DFT results

Within HSE12s, a sheet of Hf2ZrTiSe8 (C2/m) (3 layers) is found to have a calculated E_gap of 0.79 eV.